Simulation summary

| Crystal | Space group | Method | Remark | Excess enthalpy over a mechanical mixture of F-43m SiC and F-43m GeC [meV/atom] |
|---|---|---|---|---|
| SiGeC2 | P-4m2 | LDA (VWN) | doubtful: it includes the strain energy of another functional's geometry | 6.361 |